Calculated properties

Ta3Ti3C4 (space group P3m1) was studied in DFT-PBE, where its electronic density of states near the Fermi level (within about 0.2 eV) equals 0.606 states/eV per atom, its spin polarisation of the electronic states near the Fermi level equals 9.64 % and its highest spin magnetic moment among all atomic sites equals 0.331 μ_B.